First-principles data

* tetragonal ZnRuMo (I4mm, No. 107): r²SCAN interband ε2 (3 eV) 25, interband ε2 (5 eV) 12